According to rev-vdW-DF2+SOC, VNi2AgS4 (P-42m) has a calculated band gap of 0.00 eV. According to HSE06, Mg6ZnGa2 (P-62m) has a calculated band gap of 0.00 eV. According to r²SCAN, KClF6 (R-3m) ((11-20) plane strained biaxially by -0.8%) has a calculated band gap of 3.26 eV. At the r²SCAN level, TaRhAu (I4mm) (-3.6% biaxial strain in the (001) plane, other dimensions held) shows a calculated band gap of 0.00 eV. According to PBEsol, Al5Ga3P7As (R3m) ((0001) plane strained biaxially by +1.5%) has a calculated band gap of 1.37 eV. According to SCC-DFTB+LJ (tight binding), C10H18 (P21/c) (at 0.5 GPa) has a calculated band gap of 11.95 eV. According to HSE06, CoFe2LuC (P4/mmm) has a calculated band gap of 0.00 eV. At the HSE06 level, Y4SiO8 (C2/m) shows a calculated band gap of 5.07 eV. According to HSEsol, Nb2CoAl4 (Cm) (spins ferromagnetic) has a calculated band gap of 0.00 eV. At the evGW0@r2SCAN level, C6H4BrNO (P21) shows a calculated band gap of 2.62 eV. At the PBEsol level, VKTe2O8 (C2/m) shows a calculated band gap of 0.00 eV. According to HSE12s, InRu4Nb3 (R-3m) has a calculated band gap of 0.00 eV. According to r²SCAN, Bi2Te3O10 (C2/c) ((001) plane strained biaxially by -1.5%) has a calculated band gap of 3.00 eV. At the r²SCAN level, In12C2P3N (P1) ((001) plane strained biaxially by -1.2%) shows a calculated band gap of 0.00 eV. According to r2SCAN+D3(BJ)-ATM, C10H6Br2AgI4N2 (P-1) (external pressure of 2 GPa) has a calculated band gap of 0.00 eV. According to MS-B86bl, W2MoCo3 (Pmm2) (at 3 GPa) has a calculated band gap of 0.00 eV. At the PBEsol level, BiLa2SbO4Te2 (Amm2) shows a calculated band gap of 0.72 eV. At the TASK level, PbTlBr3 (R-3c) shows a calculated band gap of 3.67 eV. According to TPSSh, C6H7FO3 (P1) has a calculated band gap of 6.38 eV. According to HSE06, Ti2Nb3Ru5 (P4/mmm) (+1.5% shear strain between [001] and [110]) has a calculated band gap of 0.00 eV. According to DD-RSH-CAM, bromoform (CHBr3) (P63) (at 1.5 GPa) has a calculated band gap of 6.47 eV. At the PBEsol level, open-framework Si (Si24) (Cmcm) ([010]–[100] shear strain: +2.25%) shows a calculated band gap of 0.39 eV. In the lab, unstrained Si (open-framework Si24, Cmcm) shows a band gap of 1.3 eV (quasidirect). According to vdW-DF2, Sc4In2BN7 (I4mm) has a calculated band gap of 0.00 eV. According to PBEsol, SnCo4Sc2Ge (P4/nmm) (with the lattice vectors of Sc2Ir4SnGe) has a calculated band gap of 0.00 eV. According to PBEsol+D3(BJ), Al5Ga3PAs7 (Pm) (with the lattice vectors of In3Al5PAs7) has a calculated band gap of 0.73 eV. According to WC, AlNiCoTi (F-43m) has a calculated band gap of 0.00 eV. At the TPSSh level, InCdAgSe3 (Cm) (Cm ordering, 57% unlike pairs) shows a calculated band gap of 0.54 eV. According to DD-RSH-CAM, Zn3Hg2MgTe6 (Pmm2) (external pressure of 2 GPa) has a calculated band gap of 1.58 eV. At the SCAN0 level, Ac2SiCl2 (P-3m1) shows a calculated band gap of 1.80 eV. At the PBEsol level, PbPd7 (Fm-3m) (external pressure of 4 GPa) shows a calculated band gap of 0.00 eV. According to WC, BiSnNa (P63mc) (with the lattice vectors of NaSnSb) has a calculated band gap of 0.00 eV. According to Hartree-Fock, RbTiSe2 (C2/c) has a calculated band gap of 5.96 eV.